HCl/α-quartz SiO2(0001), geminal silanol density 9.7 nm⁻², coverage 0.70 per nm², intact; rev-vdW-DF2//r²SCAN+rVV10 (remark: the same calculation in r2SCAN+rVV10 missed its lab check); adsorption energy (negative if bound): -0.29 eV